First-principles data

Formula & Space group & Functional & Remark & Electron band mass [m_e] \\
\hline
Fr2MoOI5 & I4mm, #107 & HLE17 & not the ground state; doubtful & 2.07 \\